Simulation summary

r²SCAN + T-matrix and Boltzmann transport run on ZB InP, Ga-for-In substitution (Ga_{In}), electrically neutral, 1x10^20 defects/cc (remark: this method missed its lab check) finished: mean phonon-defect scattering rate from the force-constant change alone (0.5 THz) = 0.0061 ns⁻¹, mean phonon-defect scattering rate from the force-constant change alone (1 THz) = 0.15 ns⁻¹, mean phonon-defect scattering rate from the force-constant change alone (1.5 THz) = 2.1 ns⁻¹, mean phonon-defect scattering rate from the force-constant change alone (2 THz) = 15 ns⁻¹, mean phonon-defect scattering rate from the force-constant change alone (3 THz) = 24 ns⁻¹
r²SCAN + T-matrix and Boltzmann transport run on wurtzite GaN (P63mc), Hg on Ga's site, charge -1, no free-carrier scattering, 1e20 defects/cm³ (remark: this method missed its lab check on dopants that give free carriers; the defect's scattering is probably a little low) finished: mean phonon-defect scattering rate from the force-constant change alone (1 THz) = 0.059 ns⁻¹, mean phonon-defect scattering rate from the force-constant change alone (1.5 THz) = 0.34 ns⁻¹, mean phonon-defect scattering rate from the force-constant change alone (2 THz) = 1.5 ns⁻¹, mean phonon-defect scattering rate from the force-constant change alone (3 THz) = 71 ns⁻¹, mean phonon-defect scattering rate from the force-constant change alone (4 THz) = 66 ns⁻¹, mean phonon-defect scattering rate from the force-constant change alone (6 THz) = 47 ns⁻¹
r²SCAN + T-matrix and Boltzmann transport run on zinc-blende GaAs (F-43m, No. 216), O-for-As substitution (O_{As}), net charge +1 per defect, number density 1 x 10^20/cm^3, scattering by free charge carriers excluded (remark: this method missed its lab check on dopants that give free carriers; the defect's scattering is probably a little low) finished: mean phonon-defect scattering rate from the force-constant change alone (0.5 THz) = 0.085 ns⁻¹, mean phonon-defect scattering rate from the force-constant change alone (1 THz) = 2.1 ns⁻¹, mean phonon-defect scattering rate from the force-constant change alone (1.5 THz) = 33 ns⁻¹, mean phonon-defect scattering rate from the force-constant change alone (2 THz) = 48 ns⁻¹, mean phonon-defect scattering rate from the force-constant change alone (3 THz) = 71 ns⁻¹, mean phonon-defect scattering rate from the force-constant change alone (4 THz) = 37 ns⁻¹
HSE06 (partly with r²SCAN force constants) + T-matrix and Boltzmann transport run on bixbyite In2O3, P-for-O substitution (P_{O}), q = +1, P relaxed off-site, no electron–phonon scattering, defect density 1e20 cm⁻³ (remark: the same calculation in r2SCAN missed its lab check on dopants that give free carriers; the defect's scattering is probably a little low) finished: mean phonon-defect scattering rate from the force-constant change alone (0.5 THz) = 0.098 ns⁻¹, mean phonon-defect scattering rate from the force-constant change alone (1 THz) = 1.7 ns⁻¹, mean phonon-defect scattering rate from the force-constant change alone (1.5 THz) = 10 ns⁻¹, mean phonon-defect scattering rate from the force-constant change alone (2 THz) = 43 ns⁻¹, mean phonon-defect scattering rate from the force-constant change alone (3 THz) = 100 ns⁻¹, mean phonon-defect scattering rate from the force-constant change alone (4 THz) = 92 ns⁻¹